Task: estimate the PET-OMat-S (machine-learned potential) result for C2 N3 Ti8 (C2/m).
Answer: K0 172 GPa